Calculated properties

Q: What does r2SCAN+rVV10 with HSE06 band edges give for Sr vacancy in Sr4Se3S (R-3m) (site 6c at 0 0 0.13)?
A: The emission width at 300 K (electron capture at charge -1) is 0.38 eV.

Task: estimate the DFT-HSE06 result for a disordered solid solution of Ni₀.₀₆₂Zn₀.₉₃₈O (No. 186).
Answer: computed band gap 2.1 eV

Q: What does r2SCAN+rVV10 with HSE06 band edges give for a vacant Sn site (Va(Sn)) in Ag₂HgSnTe₃S (No. 8) (in the growth limit that most favours this defect)?
A: The formation energy with Fermi level at valence band top (charge +2) is 1.25 eV, the formation energy with Fermi level at valence band top (charge +1) is 1.57 eV, the formation energy with Fermi level at valence band top (charge 0) is 1.89 eV, the formation energy with Fermi level at valence band top (charge -1) is 2.55 eV, the formation energy with Fermi level at valence band top (charge -2) is 2.85 eV and the formation energy with Fermi level at valence band top (charge -3) is 4.09 eV.

Q: What does DFT-HSE06 give for the (100) face of BaCaVO(PO₄)₂ (No. 14) (top layer a half layer of O, then a half layer of O and O, from the bulk band edges)?
A: The electron affinity is 4.2 eV.